Simulation summary

Within DFT-LDA, In2Sn2BiSb (P-4m2) (remark: doubtful: it includes the strain energy of another functional's geometry) is found to have an energy of mixing from InSnBi and InSnSb in the F-43m structure of -1.021 meV/atom. Mg3BeGe4P8 (C2) was studied in GGA-PBEsol, where its electron effective mass equals 0.29 electron masses. The Mg(Fe)× defect in Mg2FeGa3 (P63/mmc) (supercell size: 36 atoms) was studied in r²SCAN, where its mean outward shift of the defect site's first shell of neighbours equals 0.135 Å and its largest shift of a host atom equals 0.142 Å. Within GGA-PBEsol, the Ga(In) defect (site 2 of 5) in Mg3AgIn12 (P4/mmm) (x_Ga = 4.17%) is found to have a density of states within about 0.4 eV of the Fermi level of 0.418 states/eV per atom. Ga4PBi2Sb (P-42m) was studied in PET-OMat-S (machine-learned potential), where its formation energy equals -0.1 eV per atom. Within GGA-PBEsol, Ca4Al2N (I41/amd) is found to have a formation energy of -0.5 eV per atom. The Au(Cu) defect (site 4 of 4) in Mo3Cu4Al4 (Cm) (sublattice concentration 1/12) was studied in HSE, where its substitution energy equals 0.1 eV. Within GGA-PBEsol, the Si(P) defect in KMoPO5Cl (P4/nmm) (sublattice concentration 1/4) (remark: doubtful: the result may have an error that comes from the set-up or the analysis) is found to have a largest spin moment on one atom of 0.354 μB.